Crystal, Space group, System, Functional, net spin moment [μB per atom]
CaVO2, C2/m, -, r2SCAN, 0.00
tetragonal Mo2FePt9, No. 123, in the unit cell of Cr2FePt9, r²SCAN+rVV10, 0.63
tetragonal Ta5Fe4Cu, No. 123, -, optB88-vdW, 0.34
tetragonal Co2Pt2Cu3, No. 107, -, SOGGA, 0.59
K4NiO4, C2/m, spins alternating (001) planes, PBEsol, 0.00
Sr2MgReO6, I4/m, -, LDA, 0.00
orthorhombic EuRe4Ge2, No. 58, -, PBE+U, 0.98
tetragonal SrFeAlSe4, No. 125, -, PBEsol, 0.68